Calculated properties

When a Ga atom (neighbours O at 1.83, 1.84, 1.85 and 1.88 Å; nearest metal Ga at 2.96 Å; 2.44 Å from the defect) at interstitial H (charge +1; as a hydroxyl; nearest metals Ga at 2.4 Å, Ga at 2.4 Å, Ga at 2.8 Å, Zn at 2.9 Å and Ga at 3.0 Å) in amorphous GaZnO_x (Ga/Zn = 5/1) is calculated with LAK on r2SCAN geometries (remark: such values missed their lab check; a learned potential made the glass), the C_Q(⁷¹Ga) is -15.3 MHz and the electric-field-gradient (EFG) asymmetry η is 0.64.
When a freestanding (101)-oriented ZrO2 thin film 8 cation layers thick, cut from the ferroelectric orthorhombic Pca2_1 phase (polar c axis, 1 HCl adsorbed on each surface per 37 Å² cell, surfaces labeled by the as-cut polarization) is calculated with r2SCAN+rVV10 (remark: not checked against measurements; the film left that phase as it relaxed, and what it became depends on the search; sensitive to the arrangement of H), the electron potential energy in vacuum outside the positive polar surface minus that outside the negative one is 0.06 eV.
We ran rev-vdW-DF2 on atomic I adsorbed on Si-terminated MnP-type RhSi(011) (axes b < a < c) precovered with 4.4 PF3 per nm² (slab cell with a surface area of 1.58 nm²) (remark: this method missed its lab check on clean surfaces) and found that its adsorption energy (negative values indicate binding) is -2.20 eV and its adsorption energy relative to that on the clean surface (positive = destabilized) is 0.37 eV.
When HfO2 + 3.12 at.% Ba + 6.25 at.% Ta (cation basis), orthorhombic Pbca, antipolar (relaxed lattice parameters and positions (zero stress), one Hf29Ta2BaO64 SQS, no configurational averaging) is calculated with HSE06 on r2SCAN+rVV10 geometries (remark: not checked against measurements), the highest occupied level relative to that of the polar Pca2_1 phase, aligned at the anions is 0.08 eV and the conduction-band offset relative to the polar Pca21 phase (anion-aligned) is 0.00 eV.
When vacancy-mediated Na diffusion in tetragonal Ru2Al3 (space group I4/mmm) (substitutional on the Al site, paired with an Al vacancy, chemical potentials limited by the elemental phases or spontaneous vacancy formation, competing compounds neglected) is calculated with PBEsol on r2SCAN geometries (remark: the same calculation in r2SCAN missed its lab check; an upper bound; diffusion in real samples may be far faster), the activation energy of diffusion with equilibrium vacancies, Ru-rich is 2.99 eV and the activation energy of diffusion with equilibrium vacancies, Al-rich is 4.11 eV.
When a self-supporting film (orientation (001), thickness 0.39 nm) of tetragonal W2N (ditungsten nitride) (space group I41/amd) (thickness 6 atomic layers, W-terminated on both sides and cleaved 0.14 Å above the next N plane, T = 300 K, transport along the less conducting of the in-plane <100> axes) is calculated with r²SCAN (remark: not checked against measurements), the conductance per unit width in the ballistic limit (Fermi energy shifted by -0.2 eV) is 1.81 G₀/nm, the conductance per unit width in the ballistic limit (Fermi energy shifted by -0.1 eV) is 1.31 G₀/nm, the conductance per unit width in the ballistic limit (Fermi energy shifted by +0.1 eV) is 2.90 G₀/nm and the conductance per unit width in the ballistic limit (Fermi energy shifted by +0.2 eV) is 2.87 G₀/nm.
We ran r2SCAN + transition-state theory on amorphous indium gallium oxide (1:5 In:Ga) with one O replaced by Cl (site-averaged value) (remark: a learned potential made the glass; not checked against measurements; a lower hop is often missed; one hop doesn't show how mobile it is) and found that its log₁₀(k/s⁻¹) for the lowest-barrier Cl hop to another site, q = +1, 100 °C is -14.4, its log₁₀(k/s⁻¹) for the lowest-barrier Cl hop to another site, q = +1, 250 °C is -6.5 and its log₁₀(k/s⁻¹) for the lowest-barrier Cl hop to another site, q = +1, 400 °C is -2.1.
When a Si vacancy near the interface of Si4O5N2 on Si(001) (2.1 Å into the Si from interface 1, at a site bonded to 4 Si, Fermi level at the VBM of Si, against Si) is calculated with HISS (remark: one site in one model; a nearby site is lower; a lower state of another sort isn't counted; a broken-symmetry spin state; not checked against measurements), the defect formation energy in charge state 0 is 3.97 eV.
When Gd in place of Ga at the 180° domain wall on (21-30) in wurtzite GaN (an IDB* with a kink every 2½ cells, whose step moves those kinks, charge 0, one defect per 87 Å² of wall) is calculated with PBEsol on r2SCAN+rVV10 geometries (remark: not checked against measurements), the energy barrier for the domain wall to step through the defect in the easier direction is 0.804 eV, the domain-wall step barrier through the defect, harder direction is 0.820 eV, the overall DW propagation barrier across the defect site (easier direction) is 1.230 eV, the maximum cumulative energy rise as the domain wall passes the defect, harder direction is 1.316 eV and the Eb of the pristine domain wall (same wall area) is 1.095 eV.
When the reaction Mo((CH3)3CN)2(N(CH3)2)2* → Mo((CH3)3CN)2(CH3NCH2)(N(CH3)2)* + H* on Mo(110) precovered with 2.3 (CH3)3CN per nm² (slab cell with a surface area of 1.75 nm²) is calculated with harmonic transition-state theory on RPBE//rev-vdW-DF2 (remark: may be too fast, as any rise to the separated fragments isn't counted; the reactant is unbound in this method, so this means little), the base-10 logarithm of the forward reaction rate constant in s⁻¹ at 200 °C is 3.1, the base-10 logarithm of the forward reaction rate constant in s⁻¹ at 300 °C is 4.8 and the base-10 logarithm of the forward reaction rate constant in s⁻¹ at 400 °C is 5.9.
We ran rev-vdW-DF2 on the reaction Co(acac)2(g) + 3 HCHO(g) → Co(s) + 3 C2H2(g) + 7 CO(g) + 7 H2(g) (acac: acetylacetonate) (remark: this method missed its lab check, putting depositions too far uphill) and found that its electronic energy change of the reaction, ΔE is 14.38 eV, its reaction Gibbs energy at 200 °C with all gaseous species at partial pressures of 1 bar is 3.62 eV, its reaction Gibbs energy at 300 °C with all gaseous species at partial pressures of 1 bar is 1.77 eV and its reaction Gibbs energy at 400 °C with all gaseous species at partial pressures of 1 bar is -0.08 eV.
When the surface step H2* + Cl* → HCl* + H* on the mixed Al/Sc-terminated Al3Sc(111) surface carrying 8.6 preadsorbed Cl per nm² (slab cell with a surface area of 1.16 nm²) is calculated with rev-vdW-DF2, the r‡(H–H), breaking bond is 1.33 Å, the r(H···Cl) of the newly forming bond in the transition structure is 1.41 Å, the magnitude of the TS imaginary frequency with the slab atoms held fixed is 569 1/cm, the q_ads(TS), net Bader charge is -0.73 e and the ΔZPE‡ (forward) is 0.00 eV.
When the reaction H2S(g) → S(surface) + H2(g) on Ru(10-10) surface carrying 17.4 adsorbed sulfur atoms per nm², with no termination before adsorption (0.92 nm² slab cell) is calculated with r2SCAN+rVV10 (remark: this method missed its lab check; a rebuilt layer, which a real surface needn't reach; r2SCAN+rVV10's magnetism here may be an artefact), the avg. reaction energy, zero to current coverage is -1.25 eV.
When a free-standing (100) film of 6 cation layers cut from polar orthorhombic (Pca21) ZrO2 (polar axis c, 1×2 cell, bare, doped with 2 Sm for Zr and 1 O vacancy per 51 Å² cell, dopants in the outermost cation layer) is calculated with one-shot HSE06 on r2SCAN+rVV10 orbitals and geometries (remark: not checked against measurements; the doped film is only metastable), the samarium dissolution energy (bixbyite Sm2O3 in, monoclinic ZrO2 out) is 0.102 eV per Sm.
We ran DD-r2SCAN + one-dimensional multiphonon theory with HSE06 coupling on Y on Hf's site next to interstitial H in monoclinic HfO2 (space group P21/c) (net spin 1 μB at charge +1 and 0 μB at charge 0) (remark: the host also self-traps holes; from an extrapolated curve; near or past the s-wave limit, so it only shows fast capture; such values missed their lab check badly, and real capture can be far faster) and found that its direct MPE hole capture cross section at 300 K (initial charge 0) is 2.1e-14 cm².
We ran one-shot HSE06 on r2SCAN+rVV10 orbitals and geometries on a freestanding GeO2 thin film with (001) surfaces and 8 cation layers derived from the orthorhombic α-PbO2-type structure (Pbcn) (indexing cell: 4.3 × 5.3 × 4.8 Å, adsorbates: none) (remark: not checked against measurements; the k-mesh can miss a band edge) and found that its EA (bulk band edge, mean of both faces) is 5.99 eV.